crystal & case & functional & remark & result \\
\hline
gaseous TaHF2 & name: difluorohydridotantalum & ωB97M-V//ωB97X-D3(BJ) & not checked against measurements; a ground state's spin is unsure & first vertical ionization energy 8.44 eV; first adiabatic ionization energy 8.12 eV; vertical electron affinity EA_v 0.81 eV; adiabatic electron affinity 0.84 eV \\
gaseous Ru(CO)4(CNMe) & name: tetracarbonyl(methyl isocyanide)ruthenium & B2GP-PLYP-D3(BJ)//ωB97X-D3(BJ) & not checked against measurements & first vertical ionization energy 8.01 eV; first adiabatic ionization energy 7.09 eV; adiabatic electron affinity for forming the anion as weakly bound fragments 0.66 eV; vertical detachment energy (VDE) of the anion as a loosely bound fragment complex 2.93 eV \\
gaseous SnH2(NH3) & name: amminedihydridotin & CCSD(T)//ωB97X-D3(BJ) & not checked against measurements & first vertical ionization energy 7.80 eV; first adiabatic ionization energy 7.34 eV; adiabatic electron affinity for forming the anion as weakly bound fragments 0.60 eV; vertical detachment energy (VDE) of the anion as a loosely bound fragment complex 1.38 eV \\
gaseous TeHPh & name: hydrido(phenyl)tellurium & ωB97M-V//ωB97X-D3(BJ) & not checked against measurements & first vertical ionization energy 8.28 eV; first adiabatic ionization energy 7.89 eV \\
gaseous NbFCl4 & name: tetrachlorofluoroniobium & PBE0-D3(BJ)//ωB97X-D3(BJ) & not checked against measurements & first vertical ionization energy 11.18 eV; first adiabatic ionization energy 10.25 eV; vertical electron affinity EA_v 2.46 eV; adiabatic electron affinity 3.15 eV; anion vertical electron detachment energy (VEDE) 3.43 eV \\
gaseous Rh(iPr-amd)(CO)2 & name: dicarbonyl(N,N'-diisopropylacetamidinato)rhodium & PBE0-D3(BJ)//ωB97X-D3(BJ) & not checked against measurements & first vertical ionization energy 7.28 eV; first adiabatic ionization energy 6.95 eV; adiabatic electron affinity 0.42 eV; anion vertical electron detachment energy (VEDE) 1.39 eV \\
gaseous NbF & name: niobium monofluoride & B2GP-PLYP-D3(BJ)//ωB97X-D3(BJ) & not checked against measurements & first vertical ionization energy 7.30 eV; vertical electron affinity EA_v 0.84 eV \\
gaseous BCl3(OMe2) & name: trichloro(dimethyl ether)boron & B2GP-PLYP-D3(BJ)//ωB97X-D3(BJ) & not checked against measurements & first vertical ionization energy 10.35 eV; first adiabatic ionization energy 9.80 eV; adiabatic electron affinity for forming the anion as weakly bound fragments 1.77 eV \\
gaseous Si(O)Me2 & name: dimethyloxosilicon & CCSD(T)//ωB97X-D3(BJ) & not checked against measurements & first vertical ionization energy 9.98 eV; first adiabatic ionization energy 9.57 eV; adiabatic electron affinity 0.36 eV; anion vertical electron detachment energy (VEDE) 1.22 eV \\
gaseous MgCl(SMe) & name: chloro(methanethiolato)magnesium & r²SCAN-D4//ωB97X-D3(BJ) & not checked against measurements & first vertical ionization energy 8.91 eV; first adiabatic ionization energy 8.68 eV; vertical electron affinity EA_v 0.34 eV; adiabatic electron affinity 1.09 eV; anion vertical electron detachment energy (VEDE) 1.73 eV \\
gaseous SiPh(OMe)2 & name: dimethoxo(phenyl)silicon & r²SCAN-D4//ωB97X-D3(BJ) & not checked against measurements & first vertical ionization energy 7.07 eV; first adiabatic ionization energy 5.78 eV; vertical electron affinity EA_v 0.64 eV; adiabatic electron affinity 1.29 eV; anion vertical electron detachment energy (VEDE) 2.02 eV \\
gaseous Ru(OAc)2 & name: bis(acetato)ruthenium & PBE0-D3(BJ)//ωB97X-D3(BJ) & not checked against measurements & first vertical ionization energy 8.01 eV; first adiabatic ionization energy 7.77 eV; vertical electron affinity EA_v 0.87 eV; adiabatic electron affinity 0.95 eV; anion vertical electron detachment energy (VEDE) 1.07 eV \\